DFT results

Compound; System; Functional; Remark; Result
am-InGaZnO4; "O atom (neighbours Ga at 1.82 Å (which has 4 O), Ga at 1.89 Å (4 O), In at 2.12 Å (6 O); 2.58 Å from the defect) at interstitial H (charge -1; as H on metal; nearest metals Ga at 1.7 Å, Zn at 1.7 Å, Zn at 2.7 Å, Ga at 3.3 Å and Ga at 3.3 Å)"; HSE06 on r2SCAN geometries; "such values missed their lab check; a learned potential made the glass; usually not the lowest form at this charge; includes a lasting rearrangement of the glass"; "NQCC C_Q for ¹⁷O 5.31 MHz; ηQ 0.74"
amorphous In-Zn oxide (In:Zn = 5:1); "O atom (bonded to 4 In; 3.13 Å from the defect) at an O vacancy holding one H (charge +1; as H on metal; the missing O was bonded to 3 In and 1 Zn; nearest metals In at 2.1 Å, In at 2.2 Å, In at 2.6 Å, Zn at 3.3 Å and In at 3.4 Å)"; HSE06 on r2SCAN geometries; "such values missed their lab check; a learned potential made the glass"; NQCC C_Q for ¹⁷O 3.76 MHz
a-GaZnO (Ga:Zn = 1:1); "O atom (bonded to 2 Ga and 1 Zn; 3.47 Å from the defect) at interstitial H (charge -1; as H on metal; nearest metals Ga at 1.5 Å, Zn at 2.1 Å, Ga at 2.7 Å, Zn at 2.9 Å and Ga at 3.1 Å)"; HSE06 on r2SCAN geometries; "such values missed their lab check; a learned potential made the glass; usually not the lowest form at this charge"; NQCC C_Q for ¹⁷O 6.16 MHz
a-GaZnO (Ga:Zn = 1:2); "O atom (bonded to 4 Zn; 3.62 Å from the defect) at interstitial H (charge -1; as H on metal; nearest metals Ga at 1.7 Å, Zn at 1.7 Å, Ga at 2.6 Å, Zn at 2.9 Å and Zn at 3.3 Å)"; LAK on r2SCAN geometries; "such values missed their lab check; a learned potential made the glass; usually not the lowest form at this charge"; NQCC C_Q for ¹⁷O -2.34 MHz